Computed values

orthorhombic lanthanum tantalate, point defect H$_\text{i}^{0}$, 24-atom simulation cell, with respect to the elemental phases by MACE-MPA-0+D3(BJ) (machine-learned potential) => E$_{f}$ 0.72 eV
MgZnGe$_{2}$O$_{6}$ in R3, rhombohedral, point defect Ge$_\text{Mg}^{0}$, 40-atom simulation cell, with respect to the elemental phases by AM05 (remark: doubtful: it includes the strain energy of another functional's geometry) => E$_{f}$ 5.21 eV
In2PAs in R3m, neutral In interstitial, 32-atom cell, from the pure elements by PET-OMat-S (machine-learned potential) => E$_{f}$ 2.20 eV
antiperovskite Ca3SnO in Pm-3m, neutral Sn vacancy, 35-atom cell, from the pure elements by GGA-PBEsol => E$_{f}$ 4.19 eV
TaW in Cmmm, orthorhombic, point defect v$_\text{Ta}^{0}$, W-rich environment, 32 atoms per supercell by MACE-MPA-0 (machine-learned potential) => E$_{f}$ 3.56 eV
Ba$_{2}$TiTaO$_{6}$ in P4/mmm, tetragonal, point defect Ta$_\text{i}^{0}$, 30-atom simulation cell, with respect to the elemental phases by SevenNet-0 (machine-learned potential) => E$_{f}$ 8.83 eV
ZrN in P63/mmc, neutral C interstitial, 36-atom cell, N-rich by DFT-LDA (remark: doubtful: it includes the strain energy of another functional's geometry) => E$_{f}$ 4.01 eV
Ga2PAs in R3m, neutral Ga vacancy (next to 1 As and 3 P), 32-atom cell, from the pure elements by WC (remark: doubtful: it includes the strain energy of another functional's geometry) => E$_{f}$ 3.62 eV
C15 ZrV$_{2}$ in Fd$\bar{3}$m, cubic, point defect Va$_\text{Zr}^{0}$, V-rich environment, 24 atoms per supercell by GGA-PBEsol => E$_{f}$ 3.99 eV
Si$_{4}$CGe$_{3}$ in Pm, monoclinic, point defect v$_\text{C}^{0}$ (site 1 of 2), 32-atom simulation cell, with respect to the elemental phases by AM05 (remark: doubtful: it includes the strain energy of another functional's geometry) => E$_{f}$ -0.20 eV
FeCoNi in P3m1, trigonal, point defect v$_\text{Fe}^{0}$, 27-atom simulation cell, with respect to the elemental phases by GGA-PBE => E$_{f}$ 1.51 eV
Hf$_{2}$Nb$_{2}$C$_{2}$PN in I4/mmm, tetragonal, point defect N$_\text{P}^{0}$, 32-atom simulation cell, with respect to the elemental phases by GGA-PBE (remark: doubtful: it includes the strain energy of another functional's geometry) => E$_{f}$ -2.69 eV
GaAl$_{2}$As$_{3}$ in P3m1, trigonal, point defect v$_\text{As}^{0}$ (next to 1 Al and 3 Ga), 24-atom simulation cell, with respect to the elemental phases by r²SCAN (remark: doubtful: it includes the strain energy of another functional's geometry) => E$_{f}$ 3.72 eV
SrPd$_{2}$Ge$_{2}$ in I4/mmm, tetragonal, point defect H$_\text{i}^{0}$, 25-atom simulation cell, with respect to the elemental phases by GGA-PBEsol => E$_{f}$ 0.27 eV
HfTiN$_{2}$ in P2/m, monoclinic, point defect v$_\text{Ti}^{0}$ (site 2 of 2), 24-atom simulation cell, with respect to the elemental phases by GGA-PBE => E$_{f}$ 2.26 eV
A15 Ti$_{3}$Au, point defect v$_\text{Ti}^{0}$, Au-rich environment, 32 atoms per supercell by r²SCAN => E$_{f}$ 2.11 eV